Within HSE06, VAg₃S₄ (P-43m) is found to have a computed smallest valence-to-conduction band separation at the same k-point of 1.97 eV.
LaLuSe3 (Cmcm) was studied in HSE06, where its computed smallest valence-to-conduction band separation at the same k-point equals 1.66 eV.
Within r²SCAN+U, Cr₃Al₅Mn₄O₁₆ (Pm) is found to have a computed smallest valence-to-conduction band separation at the same k-point of 2.07 eV.
Within HSEsol, Cu₂RbP (Fd-3m) is found to have a computed smallest valence-to-conduction band separation at the same k-point of 2.30 eV, a calculated density of 3.35 g/cc and an energy above the lowest-energy combination of other phases of 149 meV per atom.
Within HSE06, PbFCl-type calcium fluorobromide is found to have a computed smallest valence-to-conduction band separation at the same k-point of 6.51 eV.
InNaS₂ (R-3m) was studied in HSE06, where its computed smallest valence-to-conduction band separation at the same k-point equals 3.05 eV, its calculated density equals 4.00 g/cc and its energy above the lowest-energy combination of other phases equals -58 meV per atom.
Within PBE, Ta₂Hf₃Fe₂O₁₃ (C2/m) is found to have a computed smallest valence-to-conduction band separation at the same k-point of 0.34 eV.
Within HSE06, K3RhF6 (Fm-3m) is found to have a computed smallest valence-to-conduction band separation at the same k-point of 4.75 eV.